Simulation summary

rev-vdW-DF2 run on Zn adatom overlayer on Ru(0001), slab area 1.02 × 10⁻¹⁴ cm² per cell (remark: lies above a mixture of thinner and denser layers in rev-vdW-DF2) finished: work function (9.8 per nm²) = 4.46 eV, mean Bader charge per adsorbate (9.8 per nm²) = 0.11 e, work function (11.8 per nm²) = 4.62 eV, mean Bader charge per adsorbate (11.8 per nm²) = 0.09 e, work function (13.8 per nm²) = 4.68 eV, mean Bader charge per adsorbate (13.8 per nm²) = 0.09 e
ωB97M-V//ωB97X-D3(BJ) run on gaseous VCl, name: vanadium monochloride (remark: not checked against measurements) finished: adiabatic ionization energy = 7.39 eV, vertical electron affinity = 1.12 eV, adiabatic electron affinity = 1.17 eV, anion vertical detachment energy = 1.22 eV
CCSD(T)//ωB97X-D3(BJ) run on gas-phase ion-pair formation e⁻ + SiMe3(vinyl) → SiMe3⁺ + C2H3⁻ + e⁻ (remark: not checked against measurements) finished: thermochemical threshold energy at 0 K = 9.89 eV
HSE06 hybrid DFT run on N-Si2Ga dangling bond near the polar Al0.25Ga0.75N/Si3N4 interfaces, 1.4 Å into the amorphous Si3N4 from interface 1, the metal face, (0001), of Al0.25Ga0.75N against Si3N4 (remark: one site in one model) finished: net spin moment (charge state 0) = 1 μB, length of the N atom's shortest bond, to Si (charge state 0) = 1.774 Å, intrinsic atomic orbital (IAO) charge of the N atom (charge state 0) = -0.69 e, largest Hirshfeld spin of one atom, on N (charge state 0) = 0.65 μB